DFT results

formula	case	method	remark	out-of-plane electric field in the film (negative if it opposes the polarization) [MV/cm]
shorted FeCAP made of (001)-oriented Pca21 Hf0.5Zr0.5O2 and (100)-oriented, oxygen-terminated RuO2 electrodes	10 cation planes thick, ordered alloy, rutile RuO2 strained to fit the film, abrupt single-domain model, polarization counted from cubic fluorite	PBEsol on r²SCAN+rVV10 geometries	not checked against measurements; sensitive to spin	-6.5